First-principles data

Calculations on cubic TiCo7Al8 (Fd-3m) (far pair) with DFT-r2SCAN (remark: doubtful: the reference from which the result counts may be unsound) yield a pair association energy (negative favors association) of 0.861 eV.
Calculations on Sc6Te5BrS6 (C2/m) (close pair) with DFT (LDA) (remark: doubtful: it includes the strain energy of another functional's geometry) yield a pair association energy (negative favors association) of -0.950 eV.
With HSE12, we obtain for monoclinic Hf2Nb16C15 (C2/m) (middle pair) (remark: doubtful: it includes the strain energy of another functional's geometry) a pair association energy (negative favors association) of 0.038 eV.
With MACE-MPA-0 (machine-learned potential), we obtain for triclinic Mo6S7Br (P1) (middle pair) a pair association energy (negative favors association) of 0.387 eV.
Calculations on Cu6As2PS7 (Pm) (far pair) with r²SCAN+SOC (remark: doubtful: it includes the strain energy of another functional's geometry) yield a pair association energy (negative favors association) of -0.098 eV.
With DFT-PBEsol, we obtain for orthorhombic In7RuSb8 (Fmm2) (close pair) (remark: doubtful) a pair association energy (negative favors association) of -0.455 eV.
With r²SCAN+D3(BJ), we obtain for Cd3Hg2ZnSbSe5 (P1) (middle pair) (remark: doubtful: it includes the strain energy of another functional's geometry) a pair association energy (negative favors association) of -0.451 eV.
Calculations on AgPd11Cu4B2 (P4/mmm) (middle pair) with DFT-HSE06 (remark: doubtful: it includes the strain energy of another functional's geometry) yield a pair association energy (negative favors association) of 0.194 eV.
With DFT-r2SCAN, we obtain for W2Mo2Si6GeC9 (Cm) (far pair) (remark: doubtful: the reference from which the result counts may be unsound) a pair association energy (negative favors association) of -0.231 eV.
With r²SCAN+rVV10, we obtain for monoclinic ScAg3As2O7N (Cm) (far pair) (remark: doubtful: it includes the strain energy of another functional's geometry) a pair association energy (negative favors association) of -0.477 eV.
Calculations on monoclinic Mg7AgSi4 (Cm) (middle pair) with DFT-HSE06 (remark: doubtful: it includes the strain energy of another functional's geometry) yield a pair association energy (negative favors association) of 0.566 eV.
With SevenNet-l3i5 (machine-learned potential), we obtain for a freestanding sheet of Ge9S9AsSe8 (middle pair) (remark: doubtful: the cells may differ in a second way, such as a distortion that only some of them made, so their differences needn't come from the stated change) a pair association energy (negative favors association) of -0.125 eV.
Calculations on orthorhombic Mn6Al11Tl (Amm2) (middle pair) with PET-OMat-S (machine-learned potential) (remark: not the ground state) yield a pair association energy (negative favors association) of -0.207 eV.
With HSEsol, we obtain for PdSi7O16 (P1) (far pair) (remark: doubtful: it includes the strain energy of another functional's geometry) a pair association energy (negative favors association) of -0.281 eV.
With DFT-r2SCAN, we obtain for monoclinic Ga19Sn2P15Sb6 (Cm) (middle pair) (remark: doubtful) a pair association energy (negative favors association) of -0.092 eV.
Calculations on monoclinic Ta6SbAs8P3 (Cm) (far pair) with DFT-HSE06 (remark: doubtful: it includes the strain energy of another functional's geometry) yield a pair association energy (negative favors association) of -0.048 eV.
Calculations on monoclinic Mg8PSe7 (Cm) (far pair) with PBEsol+SOC (remark: doubtful: it includes the strain energy of another functional's geometry) yield a pair association energy (negative favors association) of -0.035 eV.
Calculations on monoclinic Cd4Zn3SeS6 (C2) (far pair) with DFT-r2SCAN yield a pair association energy (negative favors association) of -0.017 eV.
Calculations on monoclinic Y3Cu9ZnGa5 (C2/m) (close pair) with BEEF-vdW (remark: doubtful: it includes the strain energy of another functional's geometry) yield a pair association energy (negative favors association) of 0.046 eV.
Calculations on orthorhombic Ti17Sn (Pmmm) (middle pair) with DFT (LDA) (remark: doubtful: it includes the strain energy of another functional's geometry) yield a pair association energy (negative favors association) of -0.002 eV.
Calculations on Ag8PdZnAl2 (I4mm) (far pair) with DFT-PBEsol (remark: doubtful) yield a pair association energy (negative favors association) of 0.167 eV.
Calculations on monoclinic Y7LuAsP3Te4 (C2) (middle pair) with HSE12 (remark: doubtful: it includes the strain energy of another functional's geometry) yield a pair association energy (negative favors association) of -0.004 eV.
Calculations on monoclinic Hf15Te10Br2 (Cm) (middle pair) with PET-OMat-S (machine-learned potential) yield a pair association energy (negative favors association) of -0.077 eV.
With rVV10, we obtain for rhombohedral Zr6N7Br (R3) (middle pair) (remark: doubtful: it includes the strain energy of another functional's geometry) a pair association energy (negative favors association) of -3.743 eV.